Compound; Case; Method; Result
2H-AlN; complex formed by a zirconium atom occupying an aluminum lattice site and an oxygen atom occupying a nitrogen lattice site, charge state -2, C1 symmetry; HSE06 at r2SCAN's lattice; ⟨d(O–Al)⟩ over 2 Al neighbors of the defect O 1.821 angstrom
α-Al2O3; complex formed by the oxygen self-interstitial and a hafnium atom occupying an aluminum lattice site, charge state -1, C1 symmetry; r2SCAN; "average O–Al bond length (2 bonds of the defect O, 80-site supercell, single k-point) 1.898 angstrom; net μ_spin 0 Bohr magnetons"